Simulation summary

V_O defect in the interface region of Al₂O₃ on In₀.₅Ga₀.₅As(110), 2.5 Å into the amorphous Al2O3 from interface 2, the lower (110) face of In0.5Ga0.5As against Al2O3, at a site bonded to 3 Al by HSE06 (remark: one site in one model; shallow levels aren't counted; includes a wider rearrangement of the stack; a lower structure may be missing) -> q(EF = E_VBM), In₀.₅Ga₀.₅As 2 e, q (EF at In₀.₅Ga₀.₅As CBM) 0.00 e